- ZnMoO<sub>4</sub>·H<sub>2</sub>O (P-1, no. 2): DFT-PBEsol heat of formation -1.6 eV per atom
- TlInSe<sub>2</sub> (thallium indium diselenide) (Pmmn, no. 59): r2SCAN+rVV10 heat of formation -0.6 eV per atom
- Y<sub>2</sub>PtAu (Fm-3m, no. 225): DFT-PBEsol heat of formation -1.0 eV per atom
- HCl (hydrogen chloride) (P6<sub>3</sub>/m, no. 176): r2SCAN+rVV10 heat of formation -0.6 eV per atom